r2SCAN with HSE06 band edges + a hydrogenic model with r2SCAN's band mass gives a Sn dopant on a Ga site in IGZO [No. 160] (optimal growth conditions for doping, Sn at 0 eV and Ga at -1.2 eV on a chemical-potential scale where the pure elements are 0) (remark: not checked against measurements) a formation energy with Fermi level at valence band top (charge 0) of 0.79 eV.